[MACE-MPA-0 (machine-learned potential)] Li3La3Si4 (Amm2): frequency of the highest optical mode at Γ in the computed cell = 416.4 1/cm